CFO* dissociation to CO* + F* at the (100) surface of iridium by harmonic transition-state theory on optB88-vdW//rev-vdW-DF2 (remark: the same calculation in rev-vdW-DF2 missed its lab check on barriers) => log10(kf/s⁻¹) at 200 °C 9.4, log10(kf/s⁻¹) at 300 °C 10.1, log10(kf/s⁻¹) at 400 °C 10.6, log10 kb (s⁻¹ per site, unit coverages) at 300 °C 1.8
the reaction RuH2(PF3)4* → RuH(PF3)4* + H* on Ru(0001) precovered with 7.5 O per nm², 1.59 nm² cell by harmonic transition-state theory on optB88-vdW//rev-vdW-DF2 (remark: the same calculation in rev-vdW-DF2 missed its lab check on clean surfaces' barriers; an adsorbed state may be short-lived; it may split as it lands; may be too fast, as any rise to the separated fragments isn't counted) => log10(kf/s⁻¹) at 200 °C 6.9, log10(kf/s⁻¹) at 300 °C 7.9, log10(kf/s⁻¹) at 400 °C 8.7
Si2H6* → 2 SiH3* reaction on silicon-terminated NiSi2(111) carrying a 7.8 nm⁻² CO precoverage, A = 1.15 nm² by harmonic transition-state theory on optB88-vdW//rev-vdW-DF2 (remark: the same calculation in rev-vdW-DF2 missed its lab check on clean surfaces' barriers; the surface itself rearranges; the layer rearranges into a lower form than its reference; the layer has a lower arrangement that the search missed; counts from the reactant's rearranged layer; the top may be too high, as its layer is in a higher form than the reactant's; the layer is metastable) => log10(kf/s⁻¹) at 200 °C -3.7, log10(kf/s⁻¹) at 300 °C -1.1, log10(kf/s⁻¹) at 400 °C 0.8
reaction Mo(CH2CHCH2)(Cp)* → Mo(CH2CHCH2)* + (Cp)* on Mo(111) by harmonic transition-state theory on r²SCAN+rVV10//rev-vdW-DF2 (remark: the same calculation in rev-vdW-DF2 missed its lab check on barriers; an adsorbate's ring lies on the surface, and has nearly left its metal; DFT didn't follow the whole path) => log10(kf/s⁻¹) at 200 °C 1.7, log10(kf/s⁻¹) at 300 °C 3.6, log10(kf/s⁻¹) at 400 °C 4.9
CH3CCH–H bond-breaking step CH3CHCH* → CH3CCH* + H* on Al-terminated D023-ZrAl3(110) by harmonic transition-state theory on r²SCAN+rVV10//rev-vdW-DF2 (remark: the same calculation in rev-vdW-DF2 missed its lab check on barriers) => log10(kf/s⁻¹) at 200 °C 4.1, log10(kf/s⁻¹) at 300 °C 5.6, log10(kf/s⁻¹) at 400 °C 6.7, log10 kb (s⁻¹ per site, unit coverages) at 300 °C 3.5
reaction SiFI2* → SiI2* + F* on Si-terminated ZrSi2(021) (axes c < a < b) by harmonic transition-state theory on r²SCAN+rVV10//rev-vdW-DF2 (remark: the same calculation in rev-vdW-DF2 missed its lab check on barriers) => log10(kf/s⁻¹) at 200 °C 2.7, log10(kf/s⁻¹) at 300 °C 4.4, log10(kf/s⁻¹) at 400 °C 5.6, log10 kb (s⁻¹ per site, unit coverages) at 300 °C 2.1
the reaction Ni(tmeda)Cl2* → Ni(CH3N(CH2)CH2CH2N(CH3)CH3)Cl2* + H* on Al/Ni-terminated NiAl(110) precovered with 21.9 Ni per nm², 1.64 nm² cell, tmeda: tetramethylethylenediamine by harmonic transition-state theory on rev-vdW-DF2 (remark: this method missed its lab check on clean surfaces' barriers; the program warned about an electronic state; an adsorbed state may be short-lived; may be too fast, as any rise to the separated fragments isn't counted) => log10(kf/s⁻¹) at 200 °C 6.6, log10(kf/s⁻¹) at 300 °C 7.7, log10(kf/s⁻¹) at 400 °C 8.4
reaction MoF5* + Si* → MoF4* + SiF* on Si-terminated Mo3Si(110) precovered with 8.9 Si per nm², A = 1.35 nm² by harmonic transition-state theory on r²SCAN+rVV10//rev-vdW-DF2 (remark: the same calculation in rev-vdW-DF2 missed its lab check on clean surfaces' barriers; only an estimate, as no saddle converged; may be too fast, as any rise to the separated fragments isn't counted) => common logarithm of the rate constant of the forward reaction in s⁻¹ per site, at 200 °C and unit coverages 6.3, common logarithm of the rate constant of the forward reaction in s⁻¹ per site, at 300 °C and unit coverages 7.6, common logarithm of the rate constant of the forward reaction in s⁻¹ per site, at 400 °C and unit coverages 8.5